Simulation summary

We ran r²SCAN+rVV10 on the reaction Al-O + H2 → Al-H + H-O of one molecule with one Al-O bond in glassy Al2O3 (for one representative 1.79 Å Al–O bond, attacked Al coordinated by 5 O, leaving O by 3 Al, at 121° and 129° to the breaking bond) (remark: this method missed its lab check on reaction energies; a learned potential made the glass; other bonds change too; the search is unsure in glasses with a metal; the attacked bond doesn't fully break) and found that its free energy change of the reaction at 25 °C with every gaseous species at 1 bar is 2.53 eV, its free energy change of the reaction at 400 °C with every gaseous species at 1 bar is 3.03 eV and its free energy change of the reaction at 900 °C with every gaseous species at 1 bar is 3.70 eV.

When the reaction Si-H + HBr → Si-Br + H2 of one molecule with one Si-H bond in a-SiN:H with 20 at.% H (Si44N62H26 model) (single site chosen for low product energy, bond length: 1.48 Å, attacked Si coordination: 1 H + 3 N, leaving H coordination: 1 Si) is calculated with r²SCAN+rVV10 (remark: this method missed its lab check on reaction energies; the glass is a bond-switching model), the free energy change of the reaction at 25 °C with the by-product evolved as gas and every gaseous species at 1 bar is -1.16 eV, the free energy change of the reaction at 400 °C with the by-product evolved as gas and every gaseous species at 1 bar is -1.08 eV and the free energy change of the reaction at 900 °C with the by-product evolved as gas and every gaseous species at 1 bar is -1.00 eV.

We ran r²SCAN+rVV10 on the reaction Si-O + H2O → Si-OH + H-O of one molecule with one Si-O bond in amorphous SiO2 of ordinary density, built by bond switching (at one 1.64 Å bond picked for a low product, with the attacked Si bonded to 4 O, and the leaving O to 2 Si at an angle of 143° to the bond) (remark: this method missed its lab check on reaction energies; the glass is a bond-switching model) and found that its free energy change of the reaction at 25 °C with every gaseous species at 1 bar is -0.41 eV, its free energy change of the reaction at 400 °C with every gaseous species at 1 bar is 0.19 eV and its free energy change of the reaction at 900 °C with every gaseous species at 1 bar is 0.95 eV.

When the reaction Si-O + H2O → Si-OH + H-O of one molecule with one Si-O bond in organosilicate glass (SiCOH) with CH3/Si = 1 (Si22C22O33H66 model) (for one representative 1.63 Å Si–O bond, attacked Si coordinated by 3 O and 1 C, leaving O by 2 Si, Si–O–Si angle 130°) is calculated with r²SCAN+rVV10 (remark: this method missed its lab check on reaction energies; the glass is a bond-switching model), the free energy change of the reaction at 25 °C with every gaseous species at 1 bar is 0.54 eV, the free energy change of the reaction at 400 °C with every gaseous species at 1 bar is 1.15 eV and the free energy change of the reaction at 900 °C with every gaseous species at 1 bar is 1.92 eV.

When the reaction P-O + H2 → P-H + H-O of one molecule with one P-O bond in BPSG with an atomic ratio B:P:Si = 3:2:14 (modeled as Si28B6P4O75) (single representative site, bond length 1.57 Å, bond angle 128° at the leaving O, nearest neighbors 4 O for the attacked P and 1 P and 1 Si for the leaving O) is calculated with r²SCAN+rVV10 (remark: this method missed its lab check on reaction energies; the glass is a bond-switching model), the free energy change of the reaction at 25 °C with every gaseous species at 1 bar is 1.06 eV, the free energy change of the reaction at 400 °C with every gaseous species at 1 bar is 1.53 eV and the free energy change of the reaction at 900 °C with every gaseous species at 1 bar is 2.15 eV.

When the reaction Si-O + H2 → Si-H + H-O of one molecule with one Si-O bond in glassy HfSiO4 (a single typical 1.62 Å bond between the attacked Si (bound to 4 O) and the leaving O (bound to 2 Si, bond angle 133°)) is calculated with r²SCAN+rVV10 (remark: this method missed its lab check on reaction energies; a learned potential made the glass; other bonds change too; the search is unsure in glasses with a metal), the free energy change of the reaction at 25 °C with every gaseous species at 1 bar is 1.83 eV, the free energy change of the reaction at 400 °C with every gaseous species at 1 bar is 2.29 eV and the free energy change of the reaction at 900 °C with every gaseous species at 1 bar is 2.90 eV.

When the reaction Si-F + HBr → Si-Br + HF of one molecule with one Si-F bond in FSG (SiOF) with 7 at.% F (modeled as Si36F8O68) (attack at a single representative 1.58 Å bond, on a four-coordinate Si with F at 1.58 Å and O at 1.60, 1.60 and 1.63 Å, departing F bound to 1 Si) is calculated with r²SCAN+rVV10 (remark: this method missed its lab check on reaction energies; the glass is a bond-switching model), the free energy change of the reaction at 25 °C with the by-product evolved as gas and every gaseous species at 1 bar is 0.83 eV, the free energy change of the reaction at 400 °C with the by-product evolved as gas and every gaseous species at 1 bar is 0.84 eV and the free energy change of the reaction at 900 °C with the by-product evolved as gas and every gaseous species at 1 bar is 0.85 eV.

When the reaction Si-CH3 + NH3 → Si-NH2 + CH4 of one molecule with one Si-CH3 bond in hydrogenated amorphous silicon carbonitride (SiCN:H) with 39% H (modelled as Si36N22C28H54) (at one 1.86 Å bond picked for a low transition state, with the attacked Si bonded to 2 N and 2 C, and the leaving C to 3 H and 1 Si at angles of 110°, 111° and 112° to the bond) is calculated with r²SCAN+rVV10 (remark: this method missed its lab check on reaction energies; the glass is a bond-switching model), the free energy change of the reaction at 25 °C with the by-product evolved as gas and every gaseous species at 1 bar is -0.66 eV, the free energy change of the reaction at 400 °C with the by-product evolved as gas and every gaseous species at 1 bar is -0.62 eV and the free energy change of the reaction at 900 °C with the by-product evolved as gas and every gaseous species at 1 bar is -0.55 eV.

We ran r²SCAN+rVV10 on the reaction B-N + HF → B-F + H-N of one molecule with one B-N bond in amorphous SiBCN with 8% H (modelled as Si28B24N54C8H10) (at one 1.51 Å bond picked as typical, with the attacked B bonded to 2 N and 1 C, and the leaving N to 1 B and 2 Si at angles of 124° and 140° to the bond) (remark: this method missed its lab check on reaction energies; the glass is a bond-switching model; this glass's gap and easiest reactions may be those of defects; the attacked bond doesn't fully break) and found that its free energy change of the reaction at 25 °C with every gaseous species at 1 bar is -0.32 eV, its free energy change of the reaction at 400 °C with every gaseous species at 1 bar is 0.27 eV and its free energy change of the reaction at 900 °C with every gaseous species at 1 bar is 1.03 eV.

We ran r²SCAN+rVV10 on the reaction Si-O + HCl → Si-Cl + H-O of one molecule with one Si-O bond in porous organosilicate glass (SiCOH) with two methyl groups to three Si (modelled as Si27C18O45H54) (at one 1.63 Å bond picked for a low product, with the attacked Si bonded to 3 O and 1 C, and the leaving O to 2 Si at an angle of 151° to the bond) (remark: this method missed its lab check on reaction energies; the glass is a bond-switching model) and found that its free energy change of the reaction at 25 °C with every gaseous species at 1 bar is 0.33 eV, its free energy change of the reaction at 400 °C with every gaseous species at 1 bar is 0.87 eV and its free energy change of the reaction at 900 °C with every gaseous species at 1 bar is 1.56 eV.

When the reaction La-O + HF → La-F + H-O of one molecule with one La-O bond in amorphous LaAlO3 (at one 2.79 Å bond picked for a low transition state, with the attacked La bonded to 6 O, and the leaving O to 4 La at angles of 87°, 127° and 130° to the bond) is calculated with r²SCAN+rVV10 (remark: this method missed its lab check on reaction energies; a learned potential made the glass; other bonds change too; the search is unsure in glasses with a metal; the molecule falls apart with no barrier; the attacked bond doesn't fully break), the free energy change of the reaction at 25 °C with every gaseous species at 1 bar is -1.56 eV, the free energy change of the reaction at 400 °C with every gaseous species at 1 bar is -0.96 eV and the free energy change of the reaction at 900 °C with every gaseous species at 1 bar is -0.19 eV.

We ran r²SCAN+rVV10 on the reaction Si-O + HF → Si-F + H-O of one molecule with one Si-O bond in organosilica glass (SiCOH) with Si:CH3 = 3:1 (model composition Si30C10O55H30) (breaking one 1.63 Å bond, chosen for its low saddle-point energy, between an attacked Si with 4 O ligands and a leaving O linking 2 Si at an angle of 127°) (remark: this method missed its lab check on reaction energies; the glass is a bond-switching model) and found that its free energy change of the reaction at 25 °C with every gaseous species at 1 bar is -0.13 eV, its free energy change of the reaction at 400 °C with every gaseous species at 1 bar is 0.41 eV and its free energy change of the reaction at 900 °C with every gaseous species at 1 bar is 1.10 eV.

When the reaction Si-Si + HF → Si-F + H-Si of one molecule with one Si-Si bond in SiOₓ (amorphous, x = 1.5, cell formula Si44O66) (at one representative 2.33 Å bond, attacked Si coordinated to 1 O and 3 Si, leaving Si coordinated to 3 O and 1 Si at 105°, 110° and 115° to that bond) is calculated with r²SCAN+rVV10 (remark: this method missed its lab check on reaction energies; the glass is a bond-switching model), the free energy change of the reaction at 25 °C with every gaseous species at 1 bar is -0.34 eV, the free energy change of the reaction at 400 °C with every gaseous species at 1 bar is 0.24 eV and the free energy change of the reaction at 900 °C with every gaseous species at 1 bar is 1.01 eV.

We ran r²SCAN+rVV10 on the reaction B-N + HF → B-F + H-N of one molecule with one B-N bond in sp²-bonded a-BN (one bond chosen for a low-lying TS, d(B–N) = 1.46 Å, ∠B–N–B = 95° and 139° from this bond, 3 N on the attacked B, 3 B on the leaving N) (remark: this method missed its lab check on reaction energies; the glass is a bond-switching model; other bonds change too) and found that its free energy change of the reaction at 25 °C with every gaseous species at 1 bar is -1.74 eV, its free energy change of the reaction at 400 °C with every gaseous species at 1 bar is -1.13 eV and its free energy change of the reaction at 900 °C with every gaseous species at 1 bar is -0.32 eV.

When the reaction Hf-N + HF → Hf-F + H-N of one molecule with one Hf-N bond in amorphous Hf2Si2O5N2 (at one 2.12 Å bond picked for a low product, with the attacked Hf bonded to 3 N and 3 O, and the leaving N to 2 Si and 1 Hf at angles of 121° and 123° to the bond) is calculated with r²SCAN+rVV10 (remark: this method missed its lab check on reaction energies; a learned potential made the glass; other bonds change too; the search is unsure in glasses with a metal; the molecule splits at another bond first; the attacked bond doesn't fully break), the free energy change of the reaction at 25 °C with every gaseous species at 1 bar is -1.67 eV, the free energy change of the reaction at 400 °C with every gaseous species at 1 bar is -1.08 eV and the free energy change of the reaction at 900 °C with every gaseous species at 1 bar is -0.32 eV.

When the reaction P-O + HF → P-F + H-O of one molecule with one P-O bond in PSG with a 1:8 P:Si atomic ratio (modeled as Si32P4O74) (single representative site, bond length 1.55 Å, bond angle 147° at the leaving O, nearest neighbors 4 O for the attacked P and 1 P and 1 Si for the leaving O) is calculated with r²SCAN+rVV10 (remark: this method missed its lab check on reaction energies; the glass is a bond-switching model), the free energy change of the reaction at 25 °C with every gaseous species at 1 bar is 0.38 eV, the free energy change of the reaction at 400 °C with every gaseous species at 1 bar is 0.96 eV and the free energy change of the reaction at 900 °C with every gaseous species at 1 bar is 1.70 eV.

When the reaction Al-O + H2O → Al-OH + H-O of one molecule with one Al-O bond in glassy MgAl2O4 (local environment of one typical 1.91 Å bond: 6 O around the attacked Al, 3 Al and 1 Mg around the departing O, with angles of 91°, 95° and 166° to the bond at the latter) is calculated with r²SCAN+rVV10 (remark: this method missed its lab check on reaction energies; a learned potential made the glass; other bonds change too; the search is unsure in glasses with a metal), the free energy change of the reaction at 25 °C with every gaseous species at 1 bar is 0.42 eV, the free energy change of the reaction at 400 °C with every gaseous species at 1 bar is 1.07 eV and the free energy change of the reaction at 900 °C with every gaseous species at 1 bar is 1.89 eV.

We ran r²SCAN+rVV10 on the reaction Si-Si + HF → Si-F + H-Si of one molecule with one Si-Si bond in hydrogenated a-SiC containing 42 atom % H (Si40C44H60 supercell) (at one 2.49 Å bond picked for a low product, with the attacked Si bonded to 1 H, 2 C and 1 Si, and the leaving Si to 3 C and 1 Si at angles of 98°, 107° and 135° to the bond) (remark: this method missed its lab check on reaction energies; the glass is a bond-switching model) and found that its free energy change of the reaction at 25 °C with every gaseous species at 1 bar is -1.69 eV, its free energy change of the reaction at 400 °C with every gaseous species at 1 bar is -1.09 eV and its free energy change of the reaction at 900 °C with every gaseous species at 1 bar is -0.31 eV.

We ran r²SCAN+rVV10 on the reaction Si-C + H2 → Si-H + H-C of one molecule with one Si-C bond in Si32C16O48H32 supercell representing OSG (SiCOH) with one CH2 bridge per three oxygen bridges (for one 1.86 Å Si–C bond selected for low transition-state energy, attacked Si coordinated by 1 O and 3 C, leaving C by 2 H and 2 Si, at 99°, 107° and 132° to the breaking bond) (remark: this method missed its lab check on reaction energies; the glass is a bond-switching model) and found that its free energy change of the reaction at 25 °C with every gaseous species at 1 bar is 0.96 eV, its free energy change of the reaction at 400 °C with every gaseous species at 1 bar is 1.44 eV and its free energy change of the reaction at 900 °C with every gaseous species at 1 bar is 2.10 eV.

When the reaction Si-N + H2S → Si-SH + H-N of one molecule with one Si-N bond in amorphous Si3N4 (at one 1.65 Å bond picked as typical, with the attacked Si bonded to 4 N, and the leaving N to 2 Si at an angle of 129° to the bond) is calculated with r²SCAN+rVV10 (remark: this method missed its lab check on reaction energies; a learned potential made the glass; other bonds change too; the attacked bond doesn't fully break), the free energy change of the reaction at 25 °C with every gaseous species at 1 bar is 3.12 eV, the free energy change of the reaction at 400 °C with every gaseous species at 1 bar is 3.84 eV and the free energy change of the reaction at 900 °C with every gaseous species at 1 bar is 4.76 eV.

When the reaction Si-O + H2O → Si-OH + H-O of one molecule with one Si-O bond in hydrogen-free a-SiOC containing 9 at.% carbon (Si42C10O64 cell) (a single typical 1.61 Å bond between the attacked Si (bound to 4 O) and the leaving O (bound to 2 Si, bond angle 129°)) is calculated with r²SCAN+rVV10 (remark: this method missed its lab check on reaction energies; the glass is a bond-switching model; the attacked bond doesn't fully break), the free energy change of the reaction at 25 °C with every gaseous species at 1 bar is 0.88 eV, the free energy change of the reaction at 400 °C with every gaseous species at 1 bar is 1.50 eV and the free energy change of the reaction at 900 °C with every gaseous species at 1 bar is 2.28 eV.

We ran r²SCAN+rVV10 on the reaction Si-Si + HF → Si-F + H-Si of one molecule with one Si-Si bond in SiOₓ (amorphous, x = 1.75, cell formula Si40O70) (one site selected for a low-lying transition state, d(Si–Si) = 2.29 Å, attacked Si with 3 O and 1 Si neighbors, leaving Si with 3 O and 1 Si, ∠ at the latter = 100°, 109° and 120° from this bond) (remark: this method missed its lab check on reaction energies; the glass is a bond-switching model) and found that its free energy change of the reaction at 25 °C with every gaseous species at 1 bar is -0.69 eV, its free energy change of the reaction at 400 °C with every gaseous species at 1 bar is -0.09 eV and its free energy change of the reaction at 900 °C with every gaseous species at 1 bar is 0.70 eV.

We ran r²SCAN+rVV10 on the reaction Si-OH + HF → Si-F + H2O of one molecule with one Si-OH bond in a-SiO2 (1 OH per 6 Si, Si36O75H6 supercell) (for a representative 1.61 Å bond between the Si under attack (bound to 4 O) and the leaving-group O (bound to 1 H and 1 Si, bond angle 119°)) (remark: this method missed its lab check on reaction energies; the glass is a bond-switching model) and found that its free energy change of the reaction at 25 °C with the by-product evolved as gas and every gaseous species at 1 bar is -0.31 eV, its free energy change of the reaction at 400 °C with the by-product evolved as gas and every gaseous species at 1 bar is -0.35 eV and its free energy change of the reaction at 900 °C with the by-product evolved as gas and every gaseous species at 1 bar is -0.38 eV.

We ran r²SCAN+rVV10 on the reaction Si-N + NH3 → Si-NH2 + H-N of one molecule with one Si-N bond in Si40O40N18C10H14 model of amorphous SiOCN with 11 at.% hydrogen (single representative site, d(Si–N) = 1.77 Å, attacked Si coordination: 1 O + 3 N, leaving N coordination: 3 Si, ∠Si–N–Si = 119° and 122° to the breaking bond) (remark: this method missed its lab check on reaction energies; the glass is a bond-switching model) and found that its free energy change of the reaction at 25 °C with every gaseous species at 1 bar is 1.79 eV, its free energy change of the reaction at 400 °C with every gaseous species at 1 bar is 2.42 eV and its free energy change of the reaction at 900 °C with every gaseous species at 1 bar is 3.21 eV.